When the Nb-W-Mo compound NbW₅Mo (space group No. 42) ((001) plane strained biaxially by +1.5%) is calculated with DFT (PBEsol), the volume is 16.1 Å³/atom.
We ran DFT (r2SCAN) on ordered Hf₀.₅Zr₀.₅Ga (space group No. 5) (-4.5% biaxial (100) strain at constant perpendicular cell length) and found that its average nearest-neighbor distance is 2.556 Å, its minimum first-shell coordination distance d_min of Hf is 2.696 Å and its d_max from Hf to its first coordination shell is 2.948 Å.